Calculated properties

At the DFT (r2SCAN) level, Sr7Co6O19 in P2/c shows a bulk modulus of 117 GPa.

At the DFT (r2SCAN) level, PbSn3 in P-4m2 shows a bulk modulus of 38 GPa.

According to r²SCAN+rVV10, ordered ZnSnSb0.5P1.5 in C2 has a bulk modulus of 68 GPa.

At the DFT (r2SCAN) level, Sc3SiC in P4/mbm shows a bulk modulus of 114 GPa.

At the DFT (r2SCAN) level, NaLiZnO2 in C2/m shows a bulk modulus of 59 GPa.

At the r²SCAN+rVV10 level, HgCd2S3 in Cc shows a bulk modulus of 63 GPa.

According to r²SCAN+rVV10, Pr3Th5As8 in R-3m has a bulk modulus of 96 GPa.

At the DFT (r2SCAN) level, D024 TiPd3 in P63/mmc shows a bulk modulus of 198 GPa.